1. substrate-free Hf₀.₅Zr₀.₅O₂ film 6 cation layers thick, cut parallel to the (101) plane of the tetragonal P42/nmc crystal, orientation referred to a 3.6 × 3.6 × 5.2 Å cell, alternate Hf and Zr planes, clean slab, 2 Sc replacing Hf and 1 O vacancy per 45 Å² lateral cell, dopants at the surface cation layer: LDA on r²SCAN+rVV10 geometries (remark: the same calculation in r2SCAN+rVV10 missed its lab check; the doped film is only metastable; the doped film is only metastable with the dopants in the middle; includes a rearrangement of a face with the dopants in the middle) E_seg (vs. film center, < 0 favorable) -0.493 eV per Sc